According to DFT-r2SCAN, C substituting for N in Ti2ZnN (P63/mmc) (1 in 8) has a substitution energy of 1.8 eV. At the DFT-r2SCAN level, the (001) face of tetragonal CuPt (I41/amd) (9.5 Å film) shows a work function of 5.4 eV.